First-principles data

In the lab, BN (cubic, F-43m) shows an electron affinity of -0.3 eV. At the band alignment in G0W0 (on r²SCAN's bands) level, a (0001) slab of h-boron nitride shows a G0W0 ionization potential of the most stable surface of 7.29 eV and a G0W0 electron affinity of 0.97 eV.
At the band alignment in G0W0 (on r²SCAN's bands) level, the (112) surface of HgCrO4 [Cmcm] shows a G0W0 ionization potential of the most stable surface of 7.52 eV and a G0W0 electron affinity of 4.61 eV.
At the band alignment in G0W0 (on r²SCAN's bands) level, a (0001) slab of MgGeBr4 [R-3m] shows a G0W0 ionization potential of the most stable surface of 7.57 eV and a G0W0 electron affinity of 3.67 eV.
At the band alignment in G0W0 (on r²SCAN's bands) level, the (0001) surface of CsAs4O6Cl [P6/mmm] shows a G0W0 ionization potential of the most stable surface of 8.00 eV and a G0W0 electron affinity of 2.31 eV.
At the band alignment in G0W0 (on r²SCAN's bands) level, a (001) slab of Nb2O4BrCl [P-1] shows a G0W0 ionization potential of the most stable surface of 8.73 eV and a G0W0 electron affinity of 5.33 eV.
According to band alignment in G0W0 (on r²SCAN's bands), a (100) slab of WOS2 [C222_1] has a G0W0 ionization potential of the most stable surface of 7.09 eV and a G0W0 electron affinity of 5.00 eV.
According to band alignment in G0W0 (on r²SCAN's bands), a (2-1-12) slab of HgGaIO6 [P312] has a G0W0 ionization potential of the most stable surface of 8.28 eV and a G0W0 electron affinity of 5.99 eV.